{"compound": "tetragonal ZnLa₂O₂", "space_group": "No. 139", "method": "r²SCAN", "reflectivity for light of wavelength 450 nm [%]": 16, "reflectivity for light of wavelength 550 nm [%]": 23, "reflectivity for light of wavelength 633 nm [%]": 21, "reflectivity for light of wavelength 650 nm [%]": 23}
{"compound": "C9H10ClNO5S", "space_group": "P-1", "method": "r²SCAN+rVV10", "average volume of carbon atoms by Bader partitioning [Å³]": 9.6, "average volume of hydrogen atoms by Bader partitioning [Å³]": 5.3, "average volume of oxygen atoms by Bader partitioning [Å³]": 16.6, "average volume of nitrogen atoms by Bader partitioning [Å³]": 6.7, "average volume of sulfur atoms by Bader partitioning [Å³]": 15.9, "average volume of chlorine atoms by Bader partitioning [Å³]": 27.6}